compound; symmetry; system; theory; result; lab value
BN; P-6m2; sheet, 3 layers; DFT (r2SCAN); electron affinity 1.01 eV; BN (cubic, F-43m): electron affinity -0.3 eV
AlB2N3; Cm; -; HSE06@PBE; calculated band gap 4.11 eV; -